clean Ir(111), surface Ir atom (bonded to 9 Ir, and to S of the adsorbate; 0.1 Å above the adsorbate-free surface's top heavy atom) beside intact adsorbed MeSH, adsorption density 0.98 nm⁻² / r2SCAN on r2SCAN+rVV10 geometries / Bader charge of Ir (ground state): -0.01 e / Bader charge of Ir (with the core hole, counting its charge): -0.16 e
loss of one Cl atom from adsorbed SiCl₂CH₃ to the surface, forming SiClCH₃* and Cl*, on Si-terminated TiSi₂ (C54) (111) / RPBE//rev-vdW-DF2 (remark: not checked against measurements) / reaction energy (each species adsorbed separately): 0.01 eV
bare TiN(100) slab, reaction [C5H7O2]* + WCl5 → Cl* + [C5H7O2]WCl4* at a full inhibitor layer of acetylacetone (enol) (bound by Hacac → C5H7O2* + ½ H2; 3.4 per nm²), surface cell area 1.78 nm², p = 10 Pa / transition-state theory on rev-vdW-DF2//r2SCAN+rVV10 (remark: not checked against measurements; each molecule is taken to wait as the bound ion; other bonds change too; with estimated vibrations) / log10 of the reverse rate constant in s⁻¹ (400 °C): -1.3
dissociative electron attachment to gas-phase CrF₅ yielding CrF₄⁻ + F / B2GP-PLYP-D3(BJ)//ωB97X-D3(BJ) (remark: not checked against measurements) / thermochemical threshold energy at 0 K: -1.80 eV
W on Mo's site beside a vacancy of Se in free-standing monolayer 2H-MoSe2 / rev-vdW-DF2 (remark: not checked against measurements) / binding energy (positive if they attract) (between neutral defects): 0.01 eV
rutile SnO₂ [P4₂/mnm, #136], C substitutional on O, most stable configuration of each charge state / r²SCAN (remark: not checked against measurements) / relaxation volume (charge +2, Fermi level at the valence band top): 5.8 Å³ / relaxation volume (charge +2, Fermi level at the conduction band bottom): 23.0 Å³ / slope of the formation energy with tensile biaxial strain in the (001) plane (charge +2, Fermi level at the valence band top): 27 meV/% / slope of the formation energy with tensile strain under uniaxial stress along [100] (charge +2, Fermi level at the valence band top, minimum over orientations): -27 meV/% / slope of the formation energy with tensile strain under uniaxial stress along [100] (charge +2, Fermi level at the valence band top, maximum over orientations): 38 meV/%
Mo(110) (clean) vs. a-HfO₂ (6.7 OH nm⁻²), initial uptake of MoCl5 after the inhibitor pyridine (100 Pa; a layer with a one-molecule gap in each cell wherever it stays), P_prec = 10 Pa / transition-state theory on r2SCAN+rVV10 (no better than guessing on published processes) (remark: this method missed its lab check on sticking probabilities; first steps on ideal surfaces, not a film's selectivity; one patch of a glass that a learned potential made; this approach missed its lab check on selectivity; uptake on HfO2 may be too high; uptake on Mo(110) may be too high) / log10 of the uptake rate on Mo(110) over that on HfO2 (250 °C): 0.0 / log10 of the uptake rate on Mo(110) over that on HfO2 (400 °C): 0.0 / log10 of the uptake rate on Mo(110) over that on HfO2 (550 °C): 0.0
non-crystalline SiCN hydrogenated to 39 at.% H (cell formula Si₃₆N₂₂C₂₈H₅₄), reaction Si-CH3 + NH3 → Si-NH2 + CH4 of one molecule with one Si-CH3 bond, single site chosen for a low-energy product: bond length 1.85 Å, Si under attack with 2 N and 2 C neighbors, departing C with 3 H and 1 Si neighbors and angles to the bond of 108°, 110° and 114° / PBE0-D3(BJ) on r2SCAN+rVV10 geometries (remark: not checked against measurements; the glass is a bond-switching model) / energy of the molecule beside the bond before it reacts (relative to the free gas and the empty glass): -0.32 eV